DFT results

According to RPBE, Co diffusion along the coincidence interface of Ru(0001) with Si-terminated 3C-SiC(111) (matched at 4:3 surface cells, rotated by 30°, SiC strained by 1.4% and 1.4%) (remark: the same calculation in r2SCAN missed its lab check; an idealized interface) has a segregation energy from its most stable site in bulk Ru (negative if bound) of -0.26 eV.
According to RPBE, Cu diffusion along the coincident-site Ru(0001)/TiN(111) heterointerface (N-terminated TiN) (matched at 16:13 surface cells, rotated by 13.9°, TiN strained by 0.3% and 0.3%) (remark: the same calculation in r2SCAN missed its lab check; an idealized interface; not relaxed in its magnetic state) has a segregation energy from its most stable site in bulk Ru (negative if bound) of -0.75 eV.
At the r2SCAN level, H diffusion along the symmetric tilt grain boundary of hcp Ru with boundary plane (11-24) and tilt axis [1-100] (remark: this method missed its lab check) shows a segregation energy from its most stable site in bulk Ru (negative if bound) of -0.40 eV.